formula  system  method  remark  electric displacement field (D) at the film midplane [μC cm⁻²]
RuO2/o-Hf0.5Zr0.5O2/RuO2 stack in short circuit ((001)-oriented Pca2_1 film, O-terminated (100) electrodes)  8 cation planes thick, ordered alloy, rutile RuO2 strained to fit the film, abrupt single-domain model, polarization counted from cubic fluorite, with 1/2 N added for each outermost cation at its top interface, polarized away from the top interface  r²SCAN+rVV10  not checked against measurements; sensitive to spin  35.3
short-circuited bottom SrRuO3(001) (SrO-terminated) / tetragonal P4mm PbTiO3(001) / top Pd(001) capacitor  17 cation planes thick, ending in TiO2, cubic perovskite SrRuO3 and fcc Pd strained to fit the film, abrupt single-domain model, polarized toward the top interface  r²SCAN+rVV10  not checked against measurements; sensitive to spin; a band edge is near the Fermi level in r2SCAN+rVV10, so carriers may spill into the film  40.7